Simulation summary

cubic Ru-Al compound RuAl in Pm3̄m, #221, B atoms randomly occupying interstitial sites, c = 6.1/100 per lattice site
functional: r2SCAN on PBEsol geometries
density of states at the Fermi level: 0.57 states/(eV atom)

hexagonal Re in P6₃/mmc, #194, suspended 0.46 nm diameter [0001]-oriented nanowire, 5-atom repeat unit
functional: r²SCAN
remark: the relaxation wasn't fully converged; magnetic here, unlike the bulk, perhaps spuriously; a lower magnetic state may have been missed
Fermi-level density of states D(E_F) after broadening (E_F lying in the energy gap): 0.220 states/(eV atom)